Simulation summary

1. the reaction N2H4* → 2 NH2* on Ir(111) precovered with 2.5 Me-amd per nm², 1.61 nm² cell, Me-amd: N,N'-dimethylacetamidinate: harmonic transition-state theory on rev-vdW-DF2 (remark: this method missed its lab check on clean surfaces' barriers; any barrier to entering the layer is left out) log10 of the reactive uptake coefficient at 300 °C, excluding site blocking by the layer 0.0
2. HCOOH* → HCOO* + H* on Ru(0001) at a precoverage of 1.3 COD per nm², 1.59 nm² cell, cod: 1,5-cyclooctadiene: harmonic transition-state theory on r2SCAN+rVV10//rev-vdW-DF2 (remark: the same calculation in rev-vdW-DF2 missed its lab check on clean surfaces' barriers; any barrier to entering the layer is left out) log10 of the reactive uptake coefficient at 300 °C, excluding site blocking by the layer 0.0
3. reaction MoH2Cp2* → MoH2(cyclo[CCHCHCHCH])(Cp)* + H* on Mo(321) precovered with 10.8 H per nm², simulation cell of 1.67 nm² in the surface plane: harmonic transition-state theory on RPBE//rev-vdW-DF2 (remark: may be too fast, as any rise to the separated fragments isn't counted) log10 of the reactive uptake coefficient at 300 °C, excluding site blocking by the layer -5.2
4. the reaction HCHO* → CH2* + O* on Rh(111) precovered with 1.9 (EtCp) per nm², 1.57 nm² cell: harmonic transition-state theory on optB88-vdW//rev-vdW-DF2 (remark: the same calculation in rev-vdW-DF2 missed its lab check on clean surfaces' barriers; any barrier to entering the layer is left out) log10 of the reactive uptake coefficient at 300 °C, excluding site blocking by the layer -3.8